Calculated properties

1. bare TiN(100), surface Ti atom (bonded to 5 N, and to Br of the adsorbate; 0.1 Å above the adsorbate-free surface's top heavy atom; one of 2 alike) beside reacted Br2 (split into 2 × Br (on Ti)), coverage 0.86 per nm²: r²SCAN+rVV10 (remark: other products may be lower) smallest bonded Ti–N distance 2.13 Å, max. Ti-N bond distance 2.18 Å, length of the Ti-Br bond to the adsorbed species 2.50 Å
2. hydroxylated hexagonal La2O3(0001), with 10.0 OH per nm², Ti atom (in C6H18N3Ti; bonded to 3 N, and to 2 O of the surface) of the adsorbed product of the step O-H* + Ti(NMe2)4 → O-Ti(NMe2)3* + HNMe2, coverage 0.83 per nm²: r²SCAN+rVV10 (remark: one of several forms of this termination; the surface is metastable, as it has a lower form; the product may have lower forms) smallest bonded Ti–N distance 1.96 Å, max. Ti-N bond distance 2.05 Å, distance from Ti to the nearest surface O atom 1.79 Å, longest adsorbate–surface Ti–O bond 2.12 Å, height above the topmost non-hydrogen atom of the adsorbate-free surface 1.4 Å
3. p(2×1)-O/W(110) (0.5 ML, threefold hollow), Ti atom (in C6H18N3Ti; bonded to 3 N, and to 2 O of the surface) of the adsorbed product of the step Ti(NMe2)4 → Ti(NMe2)3* + NMe2*, θ = 0.88 nm⁻²: r²SCAN+rVV10 (remark: the product may have lower forms) smallest bonded Ti–N distance 1.92 Å, max. Ti-N bond distance 2.09 Å, distance from Ti to the nearest surface O atom 1.98 Å, longest adsorbate–surface Ti–O bond 2.11 Å, height above the topmost non-hydrogen atom of the adsorbate-free surface 1.6 Å